DFT results

* kesterite Ag2ZnGeSe4, selenium monovacancy (V_Se): DD-RSH-CAM (remark: further charges may be stable) (2+/0) charge transition level above the VBM 0.63 eV, (2+/0) charge transition level below the CBM 1.04 eV